First-principles data

[DFT (r2SCAN)] monoclinic Gd2W3O12: mean atomic volume = 13.9 Å3/atom
[DFT (r2SCAN)] CdIn7 (Fm-3m): mean atomic volume = 25.8 Å3/atom